DFT results

Formula	System	Functional	Remark	Result
oxygen vacancy in amorphous indium–gallium–zinc oxide (In:Ga:Zn atomic ratio 4:1:1)	174-atom supercell, sample 5	HSE06	a learned potential made the glass; not checked against measurements; a lower path may be missing	migration energy for long-range transport measured from the global-minimum site, charge state +2 1.48 eV
interstitial H in a-InGaZnO4 cooled at a rate of 3 K ps⁻¹	168-atom supercell, sample 6	HSE06	a learned potential made the glass; the activation energy is too high, to judge by measurements	migration energy for long-range transport measured from the global-minimum site, charge state +1 1.29 eV
interstitial H in amorphous In2O3 (in cells of 150 atoms)	sample average	HSE06 (relaxed in HSE06)	a learned potential made the glass; the activation energy is too high, to judge by measurements on In-Ga-Zn oxides	migration energy for long-range transport measured from the global-minimum site, charge state +1 1.35 eV
H at an interstitial site in amorphous In-Ga-Zn oxide (In:Ga:Zn = 5:1:3 at. ratio)	168-atom supercell, sample 1	HISS	a learned potential made the glass; the activation energy is too high, to judge by measurements	migration energy for long-range transport measured from the global-minimum site, charge state +1 1.23 eV
interstitial H in amorphous In-Hf oxide (In:Hf = 5:1)	155-atom sample no. 5	r2SCAN	a learned potential made the glass; the activation energy is too high, to judge by measurements on In-Ga-Zn oxides	migration energy for long-range transport measured from the global-minimum site, charge state +1 1.09 eV
interstitial H in amorphous In-Sn oxide (In:Sn = 5:1)	mean over samples	r2SCAN	a learned potential made the glass; the activation energy is too high, to judge by measurements on In-Ga-Zn oxides	migration energy for long-range transport measured from the global-minimum site, charge state +1 1.36 eV
interstitial H in amorphous In-Ga-Sn-Zn oxide (In:Ga:Sn:Zn = 2:1:1:2)	sample average	r2SCAN	a learned potential made the glass; the activation energy is too high, to judge by measurements on In-Ga-Zn oxides	migration energy for long-range transport measured from the global-minimum site, charge state +1 1.30 eV
H at an interstitial site in amorphous In-Ti oxide (In:Ti = 5:1 at. ratio)	155-atom supercell, sample 4	DD-PBE0	a learned potential made the glass; the activation energy is too high, to judge by measurements on In-Ga-Zn oxides	migration energy for long-range transport measured from the global-minimum site, charge state +1 1.10 eV
H at an interstitial site in amorphous In-Si-Zn oxide (In:Si:Zn = 3:1:2 at. ratio)	145-atom supercell, sample 1	HSE06 (relaxed in HSE06)	a learned potential made the glass; the activation energy is too high, to judge by measurements on In-Ga-Zn oxides	migration energy for long-range transport measured from the global-minimum site, charge state +1 1.28 eV
H at an interstitial site in amorphous In-Sn-Zn oxide (In:Sn:Zn = 4:1:1 at. ratio)	150-atom supercell, sample 5	HISS	a learned potential made the glass; the activation energy is too high, to judge by measurements on In-Ga-Zn oxides	migration energy for long-range transport measured from the global-minimum site, charge state +1 1.46 eV
a-SnO2:H_i	156-atom supercell, sample 2	HSE06	a learned potential made the glass; the activation energy is too high, to judge by measurements on In-Ga-Zn oxides	migration energy for long-range transport measured from the global-minimum site, charge state +1 1.63 eV